## C hopping along O-Si⁴⁺-O at a Si(110)/SiO2 interface, model A (around 8: Si-O-Si 129° and 153°) at +4.0% strain
r²SCAN (CP2K, on a learned potential's structure) results
ΔE of the hop: -0.640 eV

## Σ = 5 (310) coincidence-site-lattice boundary in Mo with O occupying interstitial void 1 in a 2-fold cell
PET-MAD (a learned potential, grain ang: 20, relaxed ang: 14) results
segregation energy normalized by the number of defects: -1.97 eV
grain-boundary energy γ_GB: 0.62 J/m2
excess volume V_ex: 0.303 Å

## As_Si in the film at the a-Ti0.62Si0.38/Si interface (sample 2, site 11, neighbors: 6 Ti, 2 Si)
r²SCAN (our DFT code, on VASP's structure) results
E_seg (bulk → site): -0.64 eV
ΔΦ_Bn: -0.01 eV

## P for Ge in the film (site 6, with 5 Ti, 1 Ge and 1 Si as neighbours) at a contact of amorphous Ti0.50(Si,Ge)0.50 on Si0.5Ge0.5, wide sample 4
HSE06 (VASP, unrelaxed) results
E_seg (bulk → site): -1.04 eV
ΔΦ_Bn: -0.004 eV

## Sb-doped a-Ti0.50(Si,Ge)0.50/Si0.5Ge0.5 contact (sample 6, dopant on Ge site 3 in plane 4, with 1 Ge and 3 Si neighbors)
r²SCAN (VASP, relaxed, k points: 4, spin orbit: False) results
E_seg (bulk → site): -0.52 eV
ΔΦ_Bn: -0.596 eV
ΔV on dopant incorporation: 7.66 Å^3

## Si hopping along Si³⁺-O-Si³⁺ at a Si(111)/SiO2 interface, model A (across 14: Si-O-Si 136°)
HSE06 (VASP, on relaxed structures, arrangements: 3) results
ΔE_f referenced to the same atom in the Si crystal: 3.83 eV

## O* on the Fe monolayer of Fe/Co/V(110) with -1% applied strain
the mean of r²SCAN and BEEF-vdW results
oxygen adsorption energy (θ = 1/4 ML): -3.32 eV
energy change ΔE for reversing the order of the top two layers beneath an oxygen adlayer: 0.20 eV/atom

## gallium impurity occupying silicon site 3 in plane 5, surrounded by 4 Si, at an amorphous Ti0.50Si0.50 contact on silicon (sample 8)
DFT-r2SCAN results
ΔV on dopant incorporation: 0.552 Å^3
energy left over after taking out the dopant atom: 0.00033 eV
unsigned residual change in volume following dopant removal: 0.12 Å^3

## a Σ11(332) grain boundary in Cu with C in hole 1 and O for its roomy atom
r²SCAN (our DFT code, on a learned potential's structure, coarse mesh) results
segregation energy normalized by the number of defects: -0.93 eV

## second structural variant of the Σ9(221) Rh boundary
DFT-r2SCAN results
excess volume V_ex: 0.359 Å
resistance-area product: 0.443 fΩ m²

## P for Si in the film (site 19, with 7 Ti and 2 Si as neighbours) at a contact of amorphous Ti0.50Si0.50 on Si, wide sample 5
HSE06 (VASP, unrelaxed) results
E_seg (bulk → site): -0.83 eV
ΔΦ_Bn: -0.006 eV

## oxygen on a monolayer of Pd on Os(0001)
the mean of r²SCAN and BEEF-vdW results
oxygen adsorption energy (θ = 1/4 ML): -0.79 eV
differential O chemisorption energy (1/4 → 1/2 ML): -0.25 eV
adsorption energy of oxygen on increasing the coverage from 1/2 to 1 ML: 1.02 eV
change in surface work function upon adsorption of 1/4 ML: 1 eV
frequency of the oxygen vibration normal to the surface at 1/4 ML coverage: 452 cm^-1
energy change ΔE for reversing the order of the top two layers beneath an oxygen adlayer: 0.14 eV/atom